Computed values

bulk diffusion of carbon in bcc niobium; DFT-r2SCAN (remark: this method missed its lab check); migration barrier of the interstitial C: 1.39 eV
a single H adatom on Cu(111); transition-state theory on PBEsol with r2SCAN+rVV10's prefactor (remark: the same calculation in r2SCAN+rVV10 missed its lab check on barriers); rate per path of hopping in the easiest direction (25 °C): 6.9e+10 s⁻¹; rate per path of hopping in the easiest direction (100 °C): 2e+11 s⁻¹; rate per path of hopping in the easiest direction (250 °C): 7.1e+11 s⁻¹
zinc blende GaN co-doped with 8.33% Li and 8.33% Nb on the cation sites, σ = 0, single SQS configuration, Ga40Li4Nb4N48; r2SCAN+rVV10; mean Bader charge of Ga: 1.64 e; mean Bader charge of Nb: 2.34 e; mean Bader charge of Li: 0.87 e; mean Bader charge of N: -1.64 e
gas-phase ion-pair process e⁻ + TaO(NH2)2 → TaO(NH2)⁺ + NH2⁻ + e⁻; PBE0-D3(BJ)//ωB97X-D3(BJ) (remark: not checked against measurements); thermochemical threshold energy at 0 K: 11.19 eV
bare amorphous InGaZnO4, surface Zn atom (bonded to 3 O, and to Cl of the adsorbate; 1.5 Å below the adsorbate-free surface's top heavy atom; one of 2 alike) beside reacted SiMe3Cl (split into C3H9Si (on O) and Cl (on Zn)), coverage 0.86 per nm²; r2SCAN on r2SCAN+rVV10 geometries (remark: one small patch, and a learned potential made the glass; other products may be lower); Bader charge of Zn (ground state): 1.28 e; Bader charge of Zn (with the core hole, counting its charge): 1.86 e; range of the initial-state Zn 2p3/2 shifts over the like atoms (highest less lowest): 0.13 eV
borosilicate glass with four B to 15 Si (modelled as Si30B8O72), one H2 molecule, at one cell's lowest site, centred 2.95 Å from the nearest atom of the undisturbed glass, closest contact H to O 2.78 Å; rev-vdW-DF2 on r2SCAN+rVV10 geometries (remark: not checked against measurements; the glass is a bond-switching model); solution energy (from the free gas, negative if bound): -0.14 eV
IrF* → Ir* + F* step on the mixed Al–Ir-terminated IrAl(110) slab; rev-vdW-DF2 (remark: this method puts whole depositions too far uphill); reaction energy (each species adsorbed separately): 0.19 eV
(100) surface of Si0.5Ge0.5 whose dimers each carry OH on silicon and H on germanium, on alternate sides of the row, etch step (*Ge)(*GeH)(*Si)Si(OH) + HBr(g) → (*Ge)(*GeH)SiBr(OH) + *SiH (HBr breaking the Si-Si back bond), 1.22 nm² surface cell, reaction at Si breaking its 2.36 Å bond, initial-state bond distances 1.66 Å (O), 2.36 Å (Si), 2.40 Å (Ge) and 2.47 Å (Ge); transition-state theory on HSE06-D3(BJ)//r2SCAN+rVV10 with a ωB97M-V cluster correction (remark: r2SCAN+rVV10 missed its lab check on barriers; a lower path may exist; one random arrangement of the alloy; other bonds change too); log10 of the rate of crossing the barrier in s⁻¹ (from the gas at 1 Torr, per free site, 25 °C): -12.9; log10 of the rate of crossing the barrier in s⁻¹ (from the gas at 1 Torr, per free site, 250 °C): -6.3; log10 of the rate of crossing the barrier in s⁻¹ (from the gas at 1 Torr, per free site, 600 °C): -2.7; log10 of the rate constant of crossing the barrier in s⁻¹ (from the adsorbed state, 25 °C): -9.5; log10 of the rate constant of crossing the barrier in s⁻¹ (from the adsorbed state, 250 °C): 0.1; log10 of the rate constant of crossing the barrier in s⁻¹ (from the adsorbed state, 600 °C): 5.3
the third transition state in the aqueous cleavage of the Si-O bond of SiF3-OB(OH)3⁻ (a cluster model of borosilicate glass) by HF2⁻, 3 further explicit waters, etchant at 1 mol/L, associative path; at this point: H transfer; ωB97M-V/SMD//B3LYP-D4 (remark: continuum solvation is poor at so high a charge); Si-O Wiberg bond order (bond to the leaving group): 0.42; intrinsic atomic orbital charge on the central Si: 1.98 e; intrinsic atomic orbital charge on the leaving O: -0.73 e
hexagonal La2O3 (space group P-3m1), C on O's site, on the 1a site with 6 La + 6 O neighbours at a mean 2.94 Å, in the growth that favours it most, with chemical potentials relative to the elements of -0.39 eV for C and -6 eV for O; r2SCAN with HSE06 band edges (remark: not checked against measurements); formation energy with Fermi level at valence band top (charge +4): -7.74 eV; formation energy with Fermi level at valence band top (charge +3): -5.25 eV; formation energy with Fermi level at valence band top (charge +2): -2.96 eV; formation energy with Fermi level at valence band top (charge +1): -0.03 eV; formation energy with Fermi level at valence band top (charge 0): 2.72 eV; formation energy with Fermi level at valence band top (charge -1): 5.71 eV
the (120) twin boundary in MnP-type NiSi; DFT-r2SCAN; radius of the largest interstitial hole, to the nearest nucleus: 2.08 Å
Si(111) with a full monolayer of atomic H in atop positions, ordered monolayer of the alkene C6H12 (Si-H* + R-CH=CH2 → Si-CH2CH2R*, R = butyl); optB88-vdW on rev-vdW-DF2 geometries (remark: this kind of calculation missed its lab check); packing density with the lowest energy per molecule (out of 3.13, 3.91 and 5.21): 3.91 molecules/nm²
substitutional Si impurity at a lattice site 2.2 Å beneath the (110) surface of W; rev-vdW-DF2; height of Si above the clean surface's top atoms: -2.19 Å; displacement of Si from the lattice site: 0.02 Å; distance from Si to the nearest W: 2.69 Å; Bader charge of Si: -0.22 e; largest displacement of a host atom: 0.08 Å
(0001) face of beta-Si3N4 bearing 6.0 NH2 and 6.0 NH species per square nanometre, O atom (in C3H9AlNO; bonded to C and Al; accepting 2 H bonds from N) of the adsorbed product of the step N-AlMe(OiPr)* + NH3 → N-Al(NH2)(OiPr)* + CH4 (earlier: AlMe2(OiPr) monomer binds at N-H and loses Me as CH4), adsorbed at an areal density of 0.67/nm²; HSE06 ΔSCF on r2SCAN+rVV10 geometries (remark: not checked against measurements; the product may have lower forms); core-level O 1s binding-energy shift (relative to O bonded to C and Al in gaseous AlMe2(OiPr)): -1.96 eV
AlClI2 adsorbed on Al-terminated γ-TiAl(110); optB88-vdW//rev-vdW-DF2 (remark: the same calculation in rev-vdW-DF2 missed its lab check on binding energies); harmonic free energy of adsorption at 10 Pa (200 °C): -0.84 eV; harmonic free energy of adsorption at 10 Pa (300 °C): -0.56 eV; harmonic free energy of adsorption at 10 Pa (400 °C): -0.30 eV
initially clean rutile TiO2(110) with 5.2 O atoms per nm² each replaced by 2 Br atoms, reaction O(surface) + Br2(g) → 2 Br(surface) + 1/2 O2(g), 1.15 nm² slab cell; r2SCAN+rVV10 (remark: not checked against measurements; a rebuilt layer, which a real surface needn't reach; sensitive to the slab's thickness); mean reaction energy (from zero up to this coverage): 0.97 eV